Calculated properties

When AgAs4GaGe2 (I-4) is calculated with DFT-r2SCAN, the magnetic moment is 0.00 μB/atom.
When Al2O5Ti3 (P2_1/m) is calculated with r2SCAN+U, the mass density is 4.47 g cm⁻³ and the energy above the convex hull of competing phases is 64 meV/atom.
When the (31-1) surface of Sr2FeRuO6 (C2/m) is calculated with DFT-r2SCAN (remark: may be polar), the surface energy σ is 1.34 J/m^2.
When CrGe4 (I4/mmm) is calculated with DFT-r2SCAN (remark: the magnetic order is undecided), the magnetic moment is 0.53 μB/atom.
When SrPt3Se4 (Pm-3n) is calculated with r2SCAN+rVV10, the rigidity modulus is 34 GPa and the Young's modulus is 92 GPa.
When H6Mg2Sr (P4/mmm) is calculated with DFT-r2SCAN, the rigidity modulus is 26 GPa and the Young's modulus is 65 GPa.
When YMn3Ga2 (P6/mmm) is calculated with DFT-r2SCAN, the volume per atom is 17.6 A^3/atom.
When CoRuWTe6 (P-1) (no spin) is calculated with r2SCAN+rVV10, the formation energy per atom is -0.16 eV per atom.
We ran r2SCAN+rVV10 on Au2O4Sn (P2/m) and found that its formation energy per atom is -0.77 eV per atom.
When NbSeF2 (P-1) is calculated with r2SCAN+rVV10, the magnetic moment is 0.00 μB/atom.
When BaCu3NbO5 (P1) is calculated with DFT-r2SCAN, the mass density is 5.88 g cm⁻³, the energy above the convex hull of competing phases is 33 meV/atom and the cohesive energy (E_coh) is 5.39 eV per atom.
We ran DFT-r2SCAN on the (110) surface of MnFeCo2Al3 (I4mm) and found that its WF is 4.76 eV.
We ran DFT-r2SCAN on CGa7 (C2/m) and found that its formation energy per atom is 0.04 eV per atom.
When Na2RhH2 (I4/mmm) (double counting: fixed, bands: r2scan, kelvin: 600) is calculated with r2SCAN+DMFT at 600 K with a fixed double counting, paramagnetic, the charge gap of the paramagnetic DMFT solution is 0.0 eV, the DMFT mass enhancement is 1.23, the DMFT electronic specific heat coefficient per formula unit is 2.3 mJ/(mol K²), the maximum single-axis long-lived local moment of the paramagnetic phase from DMFT is 0.10 μB and the maximum DMFT instantaneous local moment √⟨m_z²⟩ is 1.02 μB.
When CoF3 (C2/c) is calculated with DFT-HSE06, the theoretical energy gap is 4.11 eV.
We ran r2SCAN+U on F19Fe3Sr5 (Cc) (remark: the magnetic order is undecided) and found that its magnetic moment is 0.00 μB/atom.
We ran DFT-r2SCAN on Co3La2Ni7 (Pmma) and found that its largest local moment is 1.89 μB, its saturation magnetisation μ_0M_s is 0.50 T, its spin polarization ratio at the Fermi energy (absolute value) is 51 % and its E(lowest non-FM order) − E(FM) is 6 meV per magnetic atom.
We ran r2SCAN+rVV10 on NbNi2As3 (Pnma) and found that its formation energy per atom is -0.38 eV per atom.
We ran DFT-r2SCAN on MnFe4N5 (I-4m2) and found that its formation energy per atom is -0.21 eV per atom.
We ran r2SCAN+U on BaNiO4Y (P-1) and found that its mass density is 6.23 g cm⁻³ and its energy above the convex hull of competing phases is 58 meV/atom.
When CoGaSb2 (P2_1/c) is calculated with r2SCAN+rVV10, the magnetic moment is 0.00 μB/atom.
When S3Sr4 (R-3m) is calculated with DFT-r2SCAN, the volume per atom is 31.6 A^3/atom.
When Li2TiF6 (P42/mnm) is calculated with DFT-r2SCAN, the K_0 is 57 GPa.
When Li4Nb2Ni3O16Pd3 (C2/m) is calculated with r2SCAN+U, the magnetic moment is 0.00 μB/atom.